Ru (0001), bare, reaction [C4H10O3P]H* + Hf(NEtMe)4 → [C4H10O3P]Hf(NEtMe)3* + HNEtMe (Hf(NEtMe)4 = tetrakis(ethylmethylamido)hafnium) at a full inhibitor layer of butylphosphonic acid (bound by BuPO3H2 → PC4H10O3* + ½ H2; 5.7 per nm²), supercell area of 1.57 nm²
functional: r²SCAN+rVV10
remark: not checked against measurements; a lower path may exist; from a constrained structure, not a true saddle; the reference layer relaxed to a lower form
ETS relative to the separated reactants: 6.23 eV
barrier height measured from the adsorbed state: 6.90 eV

β-Si3N4(0001) with 6.0 surface NH2 and 6.0 surface NH species per square nanometre, reaction N-H* + ZrCl4 → N-ZrCl3* + HCl (first ligand exchange), surface supercell of 1.50 nm²
functional: RPBE//r²SCAN+rVV10
remark: r2SCAN+rVV10 missed its lab check on barriers; a higher saddle may lie on the way
ETS relative to separated reactants: 1.11 eV
reverse barrier height with respect to an intermediate: 0.55 eV

glassy SiO2, reaction Si-O + H2S → Si-SH + H-O of one molecule with one Si-O bond, single 1.63 Å bond picked for low TS energy, attacked Si 4-fold coordinated by O, leaving O 2-fold coordinated by Si, bond angle at that O 117°
functional: PBE0-D3(BJ) on r²SCAN+rVV10 geometries
remark: barely checked against measurements; a learned potential made the glass; probably about 0.2 eV too low, to judge by coupled cluster on molecules
ETS (vs. free gas + empty glass): 1.11 eV
activation energy relative to the molecule's lowest-energy state next to the bond: 1.37 eV

a-Al2O3 (7.2 OH/nm²), reaction O-[C4H12NSi]* + AlMe2(OiPr) → O-AlMe(OiPr)* + [C4H12NSi]Me (AlMe2(OiPr) = isopropoxodimethylaluminium) at a full inhibitor layer of bis(dimethylamino)dimethylsilane (bound by SiMe2(NMe2)2 + H* → SiC4H12N* + C2H7N; 1.8 per nm²), supercell area of 1.11 nm²
functional: optB88-vdW//r²SCAN+rVV10
remark: not checked against measurements; one patch of a glass that a learned potential made; the slab has a lower form
ETS relative to the separated reactants: 0.69 eV
barrier height measured from the adsorbed state: 2.67 eV
reaction energy before product desorption, relative to the separated reactants: -1.30 eV
net reaction energy with reactants and products at infinite separation: 0.17 eV